Simulation summary

[HISS] monoclinic HfO2 [P21/c], carbon atom occupying an oxygen lattice site, 3-fold Hf-coordinated O site, mean distance 2.08 Å, total magnetic moment 1 μB for q = +1 and 0 μB for q = 0, metastable configuration for q = 0 (remark: it has rearranged away from the named sites; one charge is never the lowest (negative U); such values missed their lab check): emission width at 0 K (electron capture at charge +1) = 0.42 eV
[ωB97X-D3(BJ)] gas-phase insertion reaction of SiF2 with TaBr5 giving Ta(SiBrF2)Br4: Hirshfeld charge on the Ta in the product = 0.37 e, Hirshfeld charge on the Si in the product = 0.33 e
[optB88-vdW//rev-vdW-DF2] CH3CN* → CH2CN* + H* on Ni(111) (remark: the same calculation in rev-vdW-DF2 missed its lab check): activation barrier from the adsorbed reactant = 1.03 eV, energy of the transition state relative to the gas-phase reactant = -0.43 eV
[HSE06 (partly with r2SCAN force constants) + T-matrix and Boltzmann transport] wurtzite AlN [P63mc], silver atom occupying an aluminum lattice site, q = -2, defect density 1×10²⁰ cm⁻³, without phonon-carrier scattering, orientational average (remark: the same calculation in r2SCAN missed its lab check on dopants that give free carriers; the defect's scattering is probably a little low; from a small supercell, whose images affect the defect strongly): lattice thermal conductivity at 300 K (free paths limited by boundaries to 20 nm) = 27.2 W/(m K), lattice thermal conductivity at 300 K (free paths limited by boundaries to 100 nm) = 54.6 W/(m K), lattice thermal conductivity at 300 K (free paths limited by boundaries to 1000 nm) = 82.5 W/(m K)
[r2SCAN+rVV10] vacancy-compensated Gd-doped Pca2₁ Hf0.5Zr0.5O2, Gd on 6.25% of cation sites and vacancies on 1.56% of O sites, (111) layer under equibiaxial strain of -3%, one Hf15Zr15Gd2O63 special quasi-random cell, domain-wall-free switching with interchange of spacer and polar sublayers (remark: this method missed its lab check; real films switch at far lower fields): intrinsic coercive field from the path's steepest slope (forward) = 8.6 MV/cm, intrinsic coercive field from the path's steepest slope (backward) = 5.5 MV/cm
[LAK on r2SCAN geometries] amorphous InGaZnO4 (cooled at 270 K/ps), O atom (bonded to 1 In, 1 Ga and 2 Zn; 3.62 Å from the defect) at interstitial H (charge +1; as a hydroxyl; nearest metals Zn at 2.3 Å, In at 2.6 Å, Ga at 2.6 Å, Zn at 2.7 Å and In at 3.0 Å) (remark: such values missed their lab check; a learned potential made the glass): quadrupole coupling C_Q of ¹⁷O = 2.55 MHz
[RPBE ΔSCF on r2SCAN+rVV10 geometries] O-precovered Ru(0001) (0.25 ML, hcp sites, 2×2), surface O atom (bonded to 3 Ru, and to Al of the adsorbate; 0.1 Å above the adsorbate-free surface's top heavy atom) beside intact adsorbed AlCl3, at a coverage of 0.99/nm² (remark: its lab check passed, but had no case like this): core-level O 1s binding energy (from the Fermi level, calibrated to one measured line) = 530.81 eV
[r²SCAN] amorphous oxide with a metal composition of In:Ga:Zn = 1:4:1, O atom (bonded to 2 In and 2 Ga; 2.49 Å from the defect) at an O vacancy holding one H (charge -1; as H on metal; the missing O was bonded to 1 In and 2 Ga; nearest metals Ga at 1.4 Å, In at 1.9 Å, Ga at 2.1 Å, In at 3.4 Å and Ga at 3.5 Å) (remark: such values missed their lab check; a learned potential made the glass; metals trap two of the electrons, and in HSE06 such forms are almost never as stable as charge +1; the sign means little, as η is near 1): quadrupole coupling C_Q of ¹⁷O = 2.62 MHz, field-gradient asymmetry η = 0.92
[RPBE ΔSCF on r2SCAN+rVV10 geometries] clean Ir(111) surface, surface Ir atom (bonded to H and 9 Ir; level with the adsorbate-free surface's top heavy atom; one of 4 alike) beside reacted H2 (split into 2 × H (on Ir)), at a coverage of 0.98/nm² (remark: other products may be lower): core-level Ir 4f7/2 binding energy (from the Fermi level, calibrated to one measured line) = 60.32 eV, core-level Ir 4f7/2 binding-energy shift (relative to the substrate's own line) = -0.49 eV
[HSE06 (partly with r2SCAN force constants) + T-matrix and Boltzmann transport] zinc-blende GaP [F-43m], interstitial H, charge +1, no free-carrier scattering, 1e20 defects/cm³ (remark: the same calculation in r2SCAN missed its lab check on dopants that give free carriers; the defect's scattering is probably a little low; rough, as an atom is too loosely held to be harmonic): mean phonon-defect scattering rate from the force-constant change alone (0.5 THz) = 0.056 ns⁻¹, mean phonon-defect scattering rate from the force-constant change alone (1 THz) = 1.3 ns⁻¹, mean phonon-defect scattering rate from the force-constant change alone (1.5 THz) = 16 ns⁻¹, mean phonon-defect scattering rate from the force-constant change alone (2 THz) = 150 ns⁻¹, mean phonon-defect scattering rate from the force-constant change alone (3 THz) = 48 ns⁻¹
[HSE] near-interface oxygen vacancy in a-Al2O3/a-InGaZn4O7, 2.6 Å into the amorphous InGaZn4O7 from interface 2, total charge +2, reaction: H in the O vacancy + H on a nearby anion → the vacancy + H2 (remark: one path at one site in one model; the reactants have a lower arrangement; not checked against measurements): forward barrier = 0.46 eV, reaction energy (final less initial state) = 0.02 eV
[transition-state theory with Eckart tunneling on PBE0-D3(BJ)//ωB97X-D3(BJ)] abstraction reaction InF3 + H → InF2 + HF in the gas phase (remark: overstated, as the saddle lies below the reactants): log10 of the rate constant in cm³ molecule⁻¹ s⁻¹ (100 °C, high-pressure limit) = -9.7, log10 of the rate constant in cm³ molecule⁻¹ s⁻¹ (200 °C, high-pressure limit) = -9.8, log10 of the rate constant in cm³ molecule⁻¹ s⁻¹ (300 °C, high-pressure limit) = -9.9, log10 of the rate constant in cm³ molecule⁻¹ s⁻¹ (400 °C, high-pressure limit) = -9.9
[PBEsol on HSE06 geometries] alpha-quartz SiO2, phosphorus atom occupying a silicon lattice site neighboring an arsenic atom occupying a silicon lattice site, charge -1, spin 1/2, about C1 symmetry, nucleus: P with 4 O at 1.45 to 1.57 Å, part of the defect, 3.87 Å from the atom with the most spin (remark: this charge is never the stable one; the isotropic part lacks core polarization; in a test radical the isotropic part was over 25% off the all-electron value): isotropic ³¹P hyperfine coupling a = 30.2 MHz, axial ³¹P hyperfine coupling b (A∥ = a + 2b) = 2.62 MHz
[RPBE//rev-vdW-DF2] PH* on the Mo/N-terminated β-Mo2N(001) surface (remark: the same calculation in rev-vdW-DF2 missed its lab check; the program warned about an electronic state): formation energy (against PH3(g) and H2(g)) = -1.85 eV
[HSE06 (partly with r2SCAN force constants) + T-matrix and Boltzmann transport] wurtzite ZnO, lithium atom occupying a zinc lattice site, defects of charge -1 at 1×10²⁰ cm⁻³, 300 K, single-mode relaxation time approximation, no scattering by free electrons or holes (remark: the same calculation in r2SCAN missed its lab check on dopants that give free carriers; the defect's scattering is probably a little low): phonon frequency (below which 50% of the heat is carried) = 1.9 THz, phonon mean free path (below which 50% of the heat is carried) = 190 nm
[HSE06 on r2SCAN+rVV10 geometries] polar orthorhombic (Pca21) HfO2 with Gd on 6.25% of the cation sites and compensating vacancies on 1.56% of the O sites, stress-free, one quasi-random Hf30Gd2O63 cell, uniform polarization reversal with oxygen crossing the cation planes, through Pbcm (remark: 4f levels left out): theoretical band gap (at the transition state) = 4.8 eV